- CdHg$_{2}$SeTe$_{2}$ in Imm2, (100) facet, slab thickness = 9.0 Å: LDA (remark: doubtful: it includes the strain energy of another functional's geometry) E$_{surf}$ 0.29 J/m2
- CsBr in P63/mmc, (11-20) surface, 12.4 Å film: MS2 (remark: doubtful: it includes the strain energy of another functional's geometry) E$_{surf}$ 0.17 J/m2
- TiV4Pt5 in P4/mmm, (110) surface, 7.6 Å film: MACE-MPA-0 (machine-learned potential) E$_{surf}$ 2.33 J/m2
- NbRu3 in P63/mmc, (0001) surface, 4.3 Å film: PBEsol E$_{surf}$ 2.51 J/m2
- Zr$_{3}$In$_{2}$Al in P4/mmm, (110) facet, slab thickness = 8.7 Å: PBEsol E$_{surf}$ 1.49 J/m2
- BaSr$_{2}$Zn in P4/mmm, (110) facet, slab thickness = 11.2 Å: PBEsol E$_{surf}$ 0.44 J/m2
- L12 Pt$_{3}$Sn in Pm-3m, (111) facet, slab thickness = 4.6 Å: HSE06 (remark: doubtful: it includes the strain energy of another functional's geometry) E$_{surf}$ 1.49 J/m2
- LiCl$_{2}$ in P-1, (100) facet, slab thickness = 7.0 Å: PBEsol E$_{surf}$ 0.08 J/m2
- Ca$_{2}$Pd$_{4}$InSn in P-3m1, (10-10) facet, slab thickness = 3.9 Å: PBEsol E$_{surf}$ 1.30 J/m2
- Nb2WRuO8 in Cmmm, (010) surface, 10.3 Å film: r2SCAN+rVV10 E$_{surf}$ 1.49 J/m2
- Hf$_{3}$TiBi$_{2}$P$_{2}$ in P3m1, (11-20) facet, slab thickness = 7.5 Å: PBEsol E$_{surf}$ 1.62 J/m2
- ZrPdAg in P63/mmc, (11-20) surface, 7.1 Å film: HSE06 (remark: doubtful: it includes the strain energy of another functional's geometry) E$_{surf}$ 1.43 J/m2
- Co$_{4}$Ni in C2/m, (100) facet, slab thickness = 7.1 Å: PBEsol E$_{surf}$ 2.83 J/m2
- CsCl2 in C2/m, (010) surface, 4.7 Å film: PET-OMat-S (machine-learned potential) E$_{surf}$ 0.14 J/m2
- Ga$_{3}$AlN$_{2}$As$_{2}$ in Cm, (010) facet, slab thickness = 8.9 Å: PET-OMAD-S (machine-learned potential) E$_{surf}$ 0.06 J/m2
- NiAu$_{8}$ in I4/mmm, (001) facet, slab thickness = 6.0 Å: PBEsol E$_{surf}$ 1.31 J/m2
- Sc$_{4}$PtNi$_{2}$Au in R-3m, (11-20) facet, slab thickness = 11.4 Å: PBEsol E$_{surf}$ 1.35 J/m2
- CeIrSb in Pnma, (010) facet, slab thickness = 9.1 Å: PET-OMat-S (machine-learned potential) E$_{surf}$ 0.88 J/m2
- Ag$_{3}$Cu$_{7}$ in P4mm, (110) facet, slab thickness = 7.7 Å: MEAM (force field) E$_{surf}$ 1.10 J/m2
- LaNi$_{3}$Zn$_{2}$ in Cmcm, (110) facet, slab thickness = 18.4 Å: PBEsol E$_{surf}$ 1.43 J/m2
- BaPd$_{2}$Ga in P6$_{3}$/mmc, (10-10) facet, slab thickness = 3.8 Å: PBEsol E$_{surf}$ 1.18 J/m2
- Co$_{2}$Cu$_{5}$ in R-3m, (11-20) facet, slab thickness = 3.7 Å: MACE-MPA-0 (machine-learned potential) E$_{surf}$ 1.82 J/m2
- monoclinic V$_{6}$C$_{5}$ in C2/m, (110) facet, slab thickness = 12.5 Å: vdW-DF-C09 (remark: doubtful: it includes the strain energy of another functional's geometry) E$_{surf}$ 3.55 J/m2
- Sc$_{2}$Pd$_{2}$Ag in P4/mbm, (100) facet, slab thickness = 7.3 Å: PBEsol E$_{surf}$ 1.59 J/m2
- NbPdSi in P-62m, (10-10) facet, slab thickness = 9.2 Å: mBEEF (remark: doubtful: it includes the strain energy of another functional's geometry) E$_{surf}$ 2.00 J/m2
- CrRu3 in Imm2, (100) surface, 4.0 Å film: r2SCAN (remark: doubtful: a missing or small moment may come from starting with too little spin, or none) E$_{surf}$ 3.19 J/m2
- Ni$_{5}$CuAl$_{4}$ in P4/mmm, (110) facet, slab thickness = 4.1 Å: HSE06 (remark: doubtful: it includes the strain energy of another functional's geometry) E$_{surf}$ 1.74 J/m2
- Cs$_{2}$TaBr$_{6}$ in Fm-3m, (110) facet, slab thickness = 7.5 Å: r2SCAN+SOC (remark: doubtful: it includes the strain energy of another functional's geometry) E$_{surf}$ 0.11 J/m2
- BaIn$_{3}$Bi in I4mm, (100) facet, slab thickness = 4.9 Å: PBEsol (remark: doubtful: the cells may differ in a second way, such as a distortion that only some of them made, so their differences needn't come from the stated change) E$_{surf}$ 0.47 J/m2
- Y$_{2}$IrIn in P4/mmm, (110) facet, slab thickness = 12.1 Å: HSE06 (remark: doubtful: it includes the strain energy of another functional's geometry) E$_{surf}$ 1.03 J/m2
- Au$_{3}$Sn$_{2}$Bi in P2$_{1}$/m, (010) facet, slab thickness = 8.4 Å: r2SCAN E$_{surf}$ 0.54 J/m2
- NbAu$_{2}$ in P6/mmm, (11-20) facet, slab thickness = 11.6 Å: r2SCAN+SOC E$_{surf}$ 1.97 J/m2